Hf6ZrTiO16 (space group Amm2, #38) by r2SCAN (remark: doubtful: it includes the strain energy of another functional's geometry) => mixing enthalpy with respect to I-42m Hf3TiO8 and I-42m Hf3ZrO8 12.26 meV atom⁻¹